Calculated properties

## amorphous HfO2 with 6.7 OH/nm², reaction OH* + EtOH → OEt* + H2O (EtOH = ethanol), 1.19 nm² of surface per supercell
rev-vdW-DF2//r2SCAN+rVV10 results
remark: not checked against measurements; one patch of a glass that a learned potential made
reaction energy to the adsorbed products, relative to the separated reactants: -0.86 eV
E(separated products) − E(separated reactants): -0.04 eV
desorption energy of the gaseous by-product: 0.82 eV

## SiH3F* dissociation to SiH3* + F* on the NiSi(111) surface exposing both Ni and Si
r2SCAN+rVV10//rev-vdW-DF2 results
remark: not checked against measurements
reaction energy with each species adsorbed separately: -1.45 eV

## reaction H2* + Br* → HBr* + H* on Si-terminated C49-TiSi2(021) (axes a < c < b)
r2SCAN+rVV10//rev-vdW-DF2 results
remark: not checked against measurements
reaction energy with each species adsorbed separately: 0.97 eV

## pristine W(110), reaction [C2H5O]* + Mo(NtBu)2(NMe2)2 → NMe2* + [C2H5O]Mo(NtBu)2(NMe2) (Mo(NtBu)2(NMe2)2 = bis(tert-butylimido)bis(dimethylamido)molybdenum) at a full inhibitor layer of ethanol (bound by EtOH → C2H5O* + ½ H2; 6.7 per nm²), less one molecule per cell,, 1.48 nm² of surface per supercell
optB88-vdW//r2SCAN+rVV10 results
remark: not checked against measurements; the reference layer relaxed to a lower form
reaction energy to the adsorbed products, relative to the separated reactants: -0.06 eV